First-principles data

We ran HISS on a Si dangling bond back-bonded to three O atoms near the SiO2/Si(111) interface (4.8 Å into the amorphous SiO2 from interface 2) (remark: one site in one model; one charge is only metastable; the same calculation in HSE06 missed its lab check) and found that its (0/-1) charge transition level above the Si VBM is 2.35 eV.
We ran HISS on interstitial hydrogen near the interface between Si4O5N2 and Si(001) (1.3 Å into the Si from interface 1, bonded to 1 Si at charge +1, bonded to 1 Si at charge -1) (remark: one site in one model; includes a wider rearrangement of the stack; not converged with the cell's size; its depth differs with its charge; the same calculation in HSE06 missed its lab check) and found that its (+1/-1) charge transition level above the Si VBM is 0.76 eV.